Calculated properties

According to PBEsol, a (10-10) slab of Y4Zn3Sn in R-3m (thickness t = 7.3 Å) has a calculated band gap of 0.00 eV. According to PBEsol, a (010) slab of BaHOBr in Pnma (thickness t = 6.5 Å) has a surface energy of 0.36 J/m2. At the PET-OMat-S (machine-learned potential) level, HfNb2WC4 in Cm shows a formation energy of -0.49 eV/atom. At the SOGGA level, the (110) surface of Pd3In2Sb in Cmcm (12.2 Å film) shows a density of states within about 0.2 eV of the Fermi level of 0.485 states/eV per atom. According to r2SCAN, a bromine dopant on a sulfur site (site 3 of 3) in MgLa3AlS7 in P63 (1 in every 14 substituted) has a lattice constant a of 10.40 Å, a lattice constant c of 6.012 Å, a mean distance from the doped site to its nearest neighbour of 2.490 Å and a change in volume per atom of 0.813 %. At the PBEsol level, Cu substituting for Ni in MnFePtNi in Imm2 (1 in 8) shows a density of states within about 0.4 eV of the Fermi level of 1.275 states/eV per atom, a spin polarisation near the Fermi level of -0.79 %, a net spin moment of the cell of 0.466 μB and a largest spin moment on one atom of 2.786 μB. At the PBEsol level, a cobalt dopant on a tantalum site in perovskite KTaO3 (1 in every 8 substituted) (remark: doubtful) shows a substitution energy of 10.11 eV. According to PBEsol, a (010) slab of Sc6AsS5 in C2/m (thickness t = 16.5 Å) has a work function of 3.02 eV. At the B3PW91 level, an indium dopant on a thallium site (site 1 of 2) in KNaTl2Br4 in P2/m (1 in every 8 substituted) shows a calculated widest gap near the Fermi level of 4.159 eV and a calculated gap between filled and empty levels of 4.159 eV. At the PET-OMat-S (machine-learned potential) level, a (101) slab of Y3AgZn2 in P4/mmm (thickness t = 13.4 Å) shows a surface energy of 1.10 J/m2. According to PBEsol, an aluminum dopant on an antimony site (site 2 of 2) in trigonal GeSb4Te7 (1 in every 16 substituted) (remark: doubtful: it includes the strain energy of another functional's geometry) has a substitution energy of -0.41 eV. At the PBEsol level, a palladium dopant on a copper site in Ag2CuAl2 in R3m (1 in every 7 substituted) shows a substitution energy of -1.06 eV. At the r²SCAN+rVV10 level, neutral interstitial oxygen in CoPdNi2 in I-4m2 (periodic cell with 32 atoms) (remark: doubtful) shows a net spin moment of the cell of 30.43 μB. According to HSE06, a neutral germanium monovacancy (site 2 of 9) in Ge9Si2C in P3m1 (periodic cell with 48 atoms) has a density of states within about 0.4 eV of the Fermi level of 0.122 states/eV per atom. According to PBEsol, a neutral indium monovacancy (site 2 of 4) in In2AlN3 in P3m1 (pure-element reservoirs, 36-atom supercell) has a formation energy of 6.42 eV. At the HSE06 level, a (001) slab of Sc2NO in C2/c (thickness t = 11.1 Å) shows a calculated band gap of 0.00 eV. According to PBEsol, a (11-20) slab of BaLaZn2Si2 in P-3m1 (thickness t = 4.2 Å) has a work function of 2.82 eV. According to PET-MAD-S 1.6 (machine-learned potential), Hf2TaAu in P4/mmm (remark: doubtful: it relaxed to a cell whose proportions differ from the given one's by over 8%) has a volume of 19.5 Å³/atom. At the vdW-DF3-opt1 level, Mo substituting for Si (12-fold site) in C49 TiSi2 in Cmcm (12.5% Mo) shows a density of states within about 0.4 eV of the Fermi level of 0.474 states/eV per atom. According to TASK, a sheet of CBiO3 in R-3m (2-layer-thick film) has an ionization energy of 5.50 eV. At the LDA level, a (10-10) slab of Sc6Sn2Si in P-62m (thickness t = 13.3 Å) shows a density of states within about 0.2 eV of the Fermi level of 1.641 states/eV per atom. According to r2SCAN, a neutral gold monovacancy in Y3AuAl3Si2 in P31m (periodic cell with 54 atoms) has a mean outward shift of the defect site's first shell of neighbours of -0.137 Å and a largest shift of a host atom of 0.287 Å. At the LDA level, a (10-10) slab of TiNi3Zn2 in P-3m1 (thickness t = 10.6 Å) (remark: doubtful: it includes the strain energy of another functional's geometry) shows a surface energy of 2.35 J/m2. At the HSE06 level, an iron dopant on a cobalt site (next to 9 Co and 3 Ru) in Ru2Co5Ni3 in P3m1 (with 20% iron) (remark: doubtful) shows a net spin moment of the cell of 14.33 μB.